First-principles data

r2SCAN gives TiMoAl2Si2 (space group No. 5) a bulk modulus B0 of 158 GPa.

r2SCAN+U predicts that KVO2 (space group No. 12) has a bulk modulus B0 of 119 GPa.

r2SCAN predicts that MoOsSi (space group Pnma) has a bulk modulus B0 of 264 GPa.

r2SCAN predicts that RbNaCaLu4O8 (space group No. 11) has a bulk modulus B0 of 75 GPa.

r2SCAN+rVV10 gives Sr5Bi2Te2 (space group P21) a bulk modulus B0 of 33 GPa.

r2SCAN gives HfPd4PtAu4 (space group No. 65) a bulk modulus B0 of 177 GPa.

r2SCAN gives CoGe2O6 (space group No. 136) a bulk modulus B0 of 258 GPa.

r2SCAN+U predicts that MnTa(PO4)3 (space group No. 148) has a bulk modulus B0 of 62 GPa.